Calculated properties

Within r²SCAN+rVV10, the band of the Si-H stretch of SiH2 bonded to two Si (the higher in wavenumber of 2 such; one mode per cell) at the reacting site before the step Cl* + H* → HCl(g) (with both atoms from the first of two neighbouring top atoms that aren't dimerised (SiH-Cl and SiH-H); each site atom also has an outer H) on otherwise H-passivated Si(001)-(2×1) surface (computational cell 2.4 nm² in area) (remark: not checked against measurements; this method's intensities are noisy on Si and Ge, and weak ones by twofold or more) is found to have an IR intensity per cell from the dynamic dipole normal to the surface of 4.1 km/mol.